Calculated properties

According to PBEsol on HSE06 geometries, Ti on Hf's site in monoclinic HfO2 (P21/c) (charge -1, spin 1/2, about C1 symmetry, nucleus: Hf with 7 O at 2.07 to 2.26 Å, 3.42 Å from the atom with the most spin) (remark: hardly checked against measurements for such a metal; the isotropic part lacks core polarization) has a ¹⁷⁷Hf Fermi contact hyperfine interaction of 7.84 MHz and a dipolar ¹⁷⁷Hf hyperfine coupling constant T (A∥ = a_iso + 2T) of -0.20 MHz.